DFT results

formula  space group  system  functional  ħω_p (r2SCAN, incl. any SOC correction) [eV]
Pt3TeSe2  P-3m1  spin-orbit: if heavy  the bands' velocities (r2SCAN, with PBEsol's spin-orbit correction)  4.66
LaTh3C2N2  R-3m  spin-orbit: if heavy  the bands' velocities (r2SCAN, with PBEsol's spin-orbit correction)  3.64
Hf4CN3  Pm-3m  spin-orbit: if heavy  the bands' velocities (r2SCAN, with PBEsol's spin-orbit correction)  7.48